Simulation summary

Task: estimate the HSE12s result for Al1 O1 Sc2 in P63/mmc, no. 194.
Answer: elastic constant C33 221.9 GPa, elastic constant C44 102.8 GPa, Poisson's ratio ν_H in the Hill approximation 0.202, v_L (polycrystal) 8.146 km s⁻¹, v_t (polycrystal) 4.976 km s⁻¹ and elastic Debye temperature θ_D 655.8 K

Task: estimate the LDA result for ordered Mg0.75Hg0.25Te in Pm, no. 6 (remark: doubtful: it includes the strain energy of another functional's geometry).
Answer: E_form -0.65 eV atom⁻¹

Task: estimate the HSE06 result for C1 Mo2 N2 Ti1 in Cm, no. 8.
Answer: E_form -0.81 eV atom⁻¹

Q: What does N12 give for mohite (Cu2SnS3) (remark: without LO-TO splitting)?
A: The highest phonon wavenumber at q = 0 (without LO–TO splitting) is 359 cm⁻¹.

Task: estimate the WC result for Ag1 Mg1 Te2 in Amm2, no. 38.
Answer: density of states within about 0.2 eV of the Fermi energy 0.409 states/eV per atom and mean Fermi speed 4.772 10⁵ m/s

Q: What does r²SCAN give for Ir3 Mg1 in Imm2, no. 44 (at 12 GPa)?
A: The calculated E_g is 0.00 eV.

Q: What does PBEsol give for K2 O5 P2 S1 in Imm2, no. 44?
A: The lowest ω_opt(Γ) (< 0 if imaginary) is 29.77 cm⁻¹, the mean electronic dielectric constant ε_∞ is 2.141 and the long-wavelength refractive index n_∞ averaged over polarisation directions is 1.463.

Task: estimate the PBEsol result for ordered Cs0.4Na0.6H in C2/m, no. 12.
Answer: V/N 19.9 A^3/atom